Simulation summary

According to RPBE, the CsCl-type RuAl(110) / 4 atomic planes of bcc Mo(110) / CsCl-type RuAl(110) junction (layers bottom-up, 2:4:2 surface cells, max. strain 3.5%, close-packed directions parallel) (remark: the same calculation in r2SCAN missed its lab check; an idealized interface) has a work of adhesion per unit area between molybdenum and the upper RuAl crystal of 4.75 J/m². At the binary-encounter-Bethe (BEB) theory on Hartree-Fock orbitals with an ωB97M-V threshold level, gaseous InF3(thf) (name: trifluoro(tetrahydrofuran)indium) (remark: not checked against measurements) shows an electron-impact ionisation rate coefficient for Maxwellian electrons at kT = 2 eV of 7.8e-17 m³/s, an electron-impact ionisation rate coefficient for Maxwellian electrons at kT = 3 eV of 1e-15 m³/s, an electron-impact ionisation rate coefficient for Maxwellian electrons at kT = 5 eV of 1e-14 m³/s and an electron-impact ionisation rate coefficient for Maxwellian electrons at kT = 10 eV of 7.6e-14 m³/s. At the ωB97M-V//ωB97X-D3(BJ) level, gaseous SnHMe (name: hydrido(methyl)tin) (remark: not checked against measurements) shows a vertical ionization potential of 8.39 eV, an adiabatic IE with rearrangement upon ionization of 7.13 eV, an EA_vert of 0.84 eV, an adiabatic electron affinity (EA_a) of 0.91 eV and a vertical detachment energy of the anion of 0.91 eV. According to DFT (LDA), perovskite-type SrTiO3 ((110)-oriented film under -1% biaxial strain, space group C2/m, pseudocubic setting with a ≤ b) (remark: the same calculation in PBEsol on the r2SCAN+rVV10 structure missed its lab check) has an a-axis high-frequency permittivity ε∞ of 6.36, a bb component of the electronic dielectric tensor of 6.36 and an optical dielectric constant along the c axis of 6.33. At the LAK on r²SCAN geometries level, a Zn atom (bonded to 5 O; 3.92 Å from the defect) at interstitial H (charge +1; as a hydroxyl; nearest metals Zn at 2.4 Å, Ga at 2.4 Å, In at 2.4 Å, Ga at 2.8 Å and In at 2.8 Å) in a-InGaZnO (In:Ga:Zn = 1:2:1) (remark: such values missed their lab check; a learned potential made the glass) shows a C_Q (e²qQ/h) of ⁶⁷Zn of -17.0 MHz. At the B2GP-PLYP-D3(BJ)//ωB97X-D3(BJ) level, gaseous Pt(MeCp) (name: (methylcyclopentadienyl)platinum) (remark: not checked against measurements) shows a vertical ionization potential of 6.98 eV, an EA_vert of 1.42 eV and an adiabatic electron affinity including structural rearrangement of the anion of 1.61 eV. According to HSE06 on r²SCAN+rVV10 geometries, B3-type AlN with In at 16.7% cation-site occupancy (zero pressure, one Al40In8N48 SQS) (remark: not checked against measurements) has an E_VBM − E_VBM(wurtzite), aligned at the anions of -0.51 eV and a ΔEc relative to wurtzite (anion-aligned) of -0.07 eV. At the r²SCAN+rVV10 level, the reaction Hf(CH3)* + F* + Al(CH3)3(g) → Hf(CH3)2* + AlF(CH3)2(g) at the added Hf atom (originally bonded to 6 F) on HfF4(100) + 1 HfF4 unit (1.52 nm² surface cell) (remark: not checked against measurements) shows a reaction energy of the ligand's uptake of 0.29 eV. At the ωB97M-V//ωB97X-D3(BJ) level, the gas-phase dissociative ionization e⁻ + SnMe(OMe)3 → Sn(OMe)3 + CH3⁺ + 2 e⁻ (remark: not checked against measurements) shows a minimum energy thermochemically required for the reaction at 0 K of 12.63 eV. At the transition-state theory on optB88-vdW//r²SCAN+rVV10 level, the reaction CH3S* → CH3* + S* at a full inhibitor layer of methanethiol (bound by MeSH → CH3S* + ½ H2; 6.1 per nm²) on clean Cu(111) (1.48 nm² supercell) (remark: r2SCAN+rVV10 missed its lab check on layers' densities and losses) shows an Arrhenius activation energy of the forward reaction at 250 °C of 1.25 eV, a log10(kf/s⁻¹) at 250 °C of 0.8 and a log₁₀ of the forward reaction rate per surface site (s⁻¹) at 250 °C, back reaction ignored of 0.8. According to r²SCAN+rVV10, TiCl4 adsorbed on fluorinated bixbyite In2O3(111), with 3.4 bridging F per nm² (coverage 0.56 per nm², intact) (remark: a bond of the surface opens) has a Q_Bader(adsorbate), net of -0.09 e and a change in vacuum level on adsorption of 0.68 eV. According to PBE0-D3(BJ)//ωB97X-D3(BJ), gaseous InHFCl (name: chlorofluorohydridoindium) (remark: not checked against measurements) has a vertical ionization potential of 11.45 eV, an adiabatic ionisation energy of 10.91 eV, an EA_vert of 0.40 eV, an adiabatic electron affinity (EA_a) of 1.64 eV and a vertical detachment energy of the anion of 2.66 eV. At the CCSD(T)//ωB97X-D3(BJ) level, the dissociative attachment process e + IrO2Br → Br⁻ + IrO2 in the gas phase (remark: not checked against measurements; some of this molecule's thresholds have a large triples correction) shows a minimum energy thermochemically required for the reaction at 0 K of -0.27 eV. According to r²SCAN + SOC + Boltzmann transport with a constant relaxation time, Heusler InCu2Sc (Fm-3m, cubic) (r2SCAN-optimized geometry) (remark: the same calculation in r2SCAN missed its lab check on Hall coefficients for a constant mean free path; the mean Hall coefficient's sign depends on the scattering that is assumed) has an ordinary RH at 295 K (low-field limit, negative if electron-like) of -0.278 ×10⁻¹⁰ m³/C. According to HSEsol, substitutional Mg on the Si site in alpha-quartz SiO2 (P3_221, trigonal) (ground-state structure at each charge state q) (remark: not checked against measurements) has a trace of the relaxation volume tensor for q = -1, EF at the VBM of 13.2 Å³ and a ΔV_rel (q = -1, EF = EC) of -3.4 Å³. At the DFT-PBEsol level, substitutional Co in Pt (remark: this method missed its lab check) shows a one third of the trace of the isotropic elastic dipole tensor, Tr(P)/3 (positive if the defect expands the lattice) of -6.2 eV. At the DFT-PBEsol level, the band of the Ge-H stretch of GeH bonded to three Si (one mode per cell) at the reacting site before the step Cl* + H* → HCl(g) (at two bonded surface atoms (Si-Cl and Ge-H)) on otherwise hydrogen-covered silicon (110) face (cell area 1.3 nm²) shows an average length of the stretching bonds of 1.547 Å. According to DFT-HSE06, monoclinic (P21/c) HfO2 with Y on 3.12% of the cation sites and Nb on 3.12% of the cation sites (stress-free, one quasi-random Hf30YNbO64 cell) (remark: not checked against measurements) has an ε∞ (mean) of 4.30. According to r²SCAN+rVV10, oxygen-deficient tetragonal ZrO2 (P42/nmc), 4.69% of O sites vacant with no charge compensation (σ = 0, Zr32O61 supercell) has an ECN(Zr) of 6.5, a mean bond distance of Zr to its bonded neighbours of 2.157 Å, an ECN(O) of 3.4 and a mean bond distance of O to its bonded neighbours of 2.156 Å. At the RPBE//rev-vdW-DF2 level, the MoSi2(10-11) surface reaction SiH2I2* → SiHI2* + H* (hexagonal crystal structure, Si-terminated slab) (remark: the saddle is mainly another motion than the bond's breaking; further bonds break past the saddle; the reactant is unbound in this method, so this means little) shows a barrier height from the adsorbed reactant to the transition state of 0.31 eV. According to scalar-relativistic r²SCAN, an isolated V⁰–Cr⁰ atom pair (lowest electronic state found, interaction energy divided by the bare nuclear Coulomb repulsion) (remark: not checked against measurements) has an interatomic screening function at 0.5 Å separation of 0.0647, an interatomic screening function at 0.6 Å separation of 0.0397 and an interatomic screening function at 0.7 Å separation of 0.0244. At the rev-vdW-DF2 level, the band of the O-H stretch of hydrogen-bonded OH bonded to two Hf (one mode per cell) at the reacting site after the step O-H* + SiMe3(NMe2) → O-SiMe3* + HNMe2 on OH-covered monoclinic HfO2(-111) (2.3 terminal OH nm⁻², 2.3 bridging OH nm⁻²) (cell area 1.3 nm²) (remark: such values missed their lab check in r2SCAN+rVV10; the product may have lower forms) shows a band position (harmonic approximation) of 3081 1/cm. At the optB88-vdW//rev-vdW-DF2 level, SiCl3I* on Si-terminated t-WSi2(112) (remark: the same calculation in rev-vdW-DF2 missed its lab check on binding energies) shows a harmonic ΔG_ads at 200 °C, 10 Pa of 0.65 eV, a harmonic ΔG_ads at 300 °C, 10 Pa of 0.90 eV and a harmonic ΔG_ads at 400 °C, 10 Pa of 1.15 eV. At the LAK on r²SCAN geometries level, an In atom (neighbours O at 2.10, 2.10, 2.16 and 2.60 Å; nearest metal Zn at 2.91 Å; 2.24 Å from the defect) with the most spin in its sphere at an O vacancy (charge +1; the missing O was bonded to 1 In and 2 Zn; nearest metals Zn at 1.7 Å, In at 2.2 Å, Zn at 2.3 Å, Zn at 3.7 Å and In at 4.0 Å) in low-density a-InGaZnO4 model with ρ = 5.24 g·cm⁻³ (remark: a learned potential made the glass; this form is never the stable one in HSE06) shows a local s spin magnetization inside the PAW sphere of 0.102 electrons, a np↑ − np↓ within the atomic PAW sphere of 0.083 electrons and a nd↑ − nd↓ in the atom's PAW sphere of 0.003 electrons. According to transition-state theory on PBE0-D3(BJ), the gas-phase reaction W(NtBu)2(NMe2)2 + SiH4 → W(NtBu)2H(NMe2) + SiH3(NMe2) (remark: not checked against measurements; a lower saddle may have been missed) has a log10(k′/s⁻¹), with k′ the pseudo-first-order rate constant at 100 Pa co-reactant and 200 °C of -4.1, a log10(k′/s⁻¹), with k′ the pseudo-first-order rate constant at 100 Pa co-reactant and 300 °C of -3.2 and a log10(k′/s⁻¹), with k′ the pseudo-first-order rate constant at 100 Pa co-reactant and 400 °C of -2.5. At the r²SCAN with half a core hole level, an O atom (neighbours Ga at 1.88 Å (which has 4 O), In at 2.09 Å (5 O), In at 2.18 Å (6 O)) in a-InGaZnO (In:Ga:Zn = 2:2:1) (quenched sample no. 1, free of defects, convolved with a 1 eV broadening function, energies calibrated on the observed peak of ZnO) (remark: not checked against measurements; a learned potential made the glass) shows a peak absorption cross section at the oxygen K edge (1st peak out of 2) of 1.01 Mb and a maximum cross-section σ_max of O K-edge absorption peak 2 of 2 of 1.15 Mb. At the LAK on r²SCAN geometries level, an In atom (bonded to 6 O; 3.67 Å from the defect) at interstitial H (charge -1; as H on metal; nearest metals In at 1.8 Å, Ga at 1.8 Å, In at 3.1 Å, Ga at 3.1 Å and In at 3.4 Å) in amorphous In-Ga-Zn oxide (In:Ga:Zn = 3:1:1) (remark: such values missed their lab check, which had only other elements; a learned potential made the glass; usually not the lowest form at this charge; the sign means little, as η is near 1) shows an indium-115 quadrupolar coupling C_Q of 169 MHz. At the CCSD(T)//ωB97X-D3(BJ) level, gaseous SiMe2(NH2) (name: amidodimethylsilicon) (remark: not checked against measurements) shows a vertical ionization potential of 6.80 eV, an adiabatic ionisation energy of 5.70 eV, an EA_vert of 0.24 eV, an adiabatic electron affinity (EA_a) of 0.83 eV and a vertical detachment energy of the anion of 1.54 eV. According to DFT-HSE06, manganese atom replacing molybdenum in a free-standing 2H-MoSe2 monolayer (remark: a hybrid suits the metal reservoir poorly; not checked against measurements) has a formation energy when neutral (from α-Mn and bcc Mo) of 2.29 eV. According to RPBE on rescaled r²SCAN geometries, a freestanding 0.8-nm-thick (100)-oriented thin film of Al2Cu (I4/mcm, tetragonal) (ordered fluorine adsorption at 3.5 atoms/nm² on the upper face of a slab of 8 atomic planes, each side ending in Al initially 1.09 Å from the Al plane beneath) (remark: not checked against measurements) has a fluorine adsorption energy ΔE_ads per adatom (referenced to ½ F2, negative if favorable, without zero-point correction) of -4.15 eV. According to HSE06 ΔSCF on r²SCAN+rVV10 geometries, a Si atom (in C3H9Si; bonded to 3 C, and to Si of the surface) of the adsorbed product of the step Si-H* + SiMe3(NMe2) → Si-SiMe3* + HNMe2 on H/4H-SiC(0001) (1 ML, atop Si) (θ = 1.02 nm⁻²) (remark: not checked against measurements; the product may have lower forms) has a Si 2p3/2 core-level shift relative to Si bonded to N and 3 C in gas-phase SiMe3(NMe2) of -0.98 eV. According to ωB97M-V//ωB97X-D3(BJ), the gas-phase ion-pair formation e⁻ + ZnH(OEt) → ZnH⁻ + OEt⁺ (rearranged) + e⁻ (remark: not checked against measurements) has a minimum energy thermochemically required for the reaction at 0 K of 9.11 eV.